Simulation summary

[r2SCAN] CdPtSn2O6 (Cmmm), +0.75% uniaxial strain along [001]: lowest Γ-point phonon frequency excluding acoustic modes (imaginary reported as negative) = 64.14 cm-1
[r²SCAN+D3(BJ)] MgZn2Cl6 (C2/m): formation energy from the elements = -1.66 eV per atom
[PBEsol] Ti6C3N2 (C2/m): compression modulus = 232 GPa
[MACE-MPA-0 (machine-learned potential)] TaRuCo (P63/mmc), [0001] axis strained uniaxially by -3%: average volume per atom = 13.9 Å³ per atom
[PBEsol] YSH (P63/mmc), (11-20) plane strained biaxially by +2%: lowest Γ-point phonon frequency excluding acoustic modes (imaginary reported as negative) = 119.8 cm-1
[r2SCAN] Pt5CdP (P4/mmm): formation energy from the elements = -0.41 eV per atom
[PBEsol] Cs5CuSbAs (R3m): hole effective mass mh* harmonically averaged over directions = 0.751 m_e, G_VRH = 5.33 GPa, Young's modulus E in the Hill approximation = 14.36 GPa, max. Γ phonon freq. (computed cell) = 262.2 cm-1, E_mix (ref. Cs5CuSb2 and Cs5CuAs2, both R-3m) = 0.198 meV atom⁻¹, Poisson's ratio (Voigt–Reuss–Hill average) = 0.346
[r²SCAN+D3(BJ)] AgInGeSe4 (I-4), +0.5% uniaxial strain along [001]: calculated Eg = 1.39 eV; vs observed: unstrained AgInGeSe4 (tetragonal): band gap = 1.58 eV